First-principles data

Formula; Case; Method; Remark; Result
interstitial H near the interface of h-BN on monolayer MoS2; 0.5 Å into the h-BN from interface 1, bonded to 1 N at charge +1, bonded to 1 S at charge -1; TASK; "one site in one model; one charge is only metastable; includes a wider rearrangement of the stack; not converged with the cell's size; the same calculation in HSE06 missed its lab check"; (+1/-1) charge transition level above the VBM of monolayer MoS2 1.89 eV
interstitial H near the interface of amorphous HfO2 on monolayer MoS2; 5.4 Å into the amorphous HfO2 from interface 2, bonded to 1 O at charge +1, bonded to 3 Hf at charge -1; HISS; "one site in one model; one charge is only metastable; the same calculation in HSE06 missed its lab check"; (+1/-1) charge transition level above the VBM of monolayer MoS2 3.29 eV
O dangling bond (backed by one Al) near the interface of amorphous Al2O3 on monolayer MoS2; in the amorphous Al2O3, 0.3 Å away from interface 2; r²SCAN+rVV10; "one site in one model; a nearby site is lower; a lower state of another sort isn't counted; includes a wider rearrangement of the stack; not converged with the cell's size; the same calculation in HSE06 missed its lab check"; (+1/-1) charge transition level above the VBM of monolayer MoS2 1.18 eV
S vacancy near the a-SiO2/monolayer-MoS2 interface; in monolayer MoS2, 1.5 Å from interface 2, coordinated by 3 Mo; HISS; "one site in one model; a nearby site is lower; the defect moves or rebonds away from this site; not converged with the cell's size; a broken-symmetry spin state; the same calculation in HSE06 missed its lab check"; "(0/-1) charge transition level above the VBM of monolayer MoS2 1.17 eV; (-1/-2) charge transition level above the VBM of monolayer MoS2 2.07 eV"